DFT results

Calculations on La5CSe4 [I4] with DFT-r2SCAN yield an a-axis lattice constant of 9.478 Å and a length of lattice vector c of 6.055 Å.